With DFT-PBEsol, we obtain for TiTaNbN3 (Pmm2, orthorhombic) (-1% strain applied along the [001] axis) a longest Ta–neighbour distance in the first coordination sphere of 2.195 Å and an average transverse strain of 0.242 %.
Calculations on InCuSn (I4/mmm, tetragonal) with PBE+D3(BJ) yield an electronic DOS in a window of about ±0.2 eV centered on the Fermi energy of 0.351 states/eV per atom.
Calculations on GeSiCSn (R3m) (-2% uniaxial strain along [0001]) with DFT-PBEsol yield an average transverse strain of 0.344 %.
Calculations on YPt5 (P6/mmm, hexagonal) with DFT (LDA) yield a cell volume per atom of 17.4 Å³ per atom.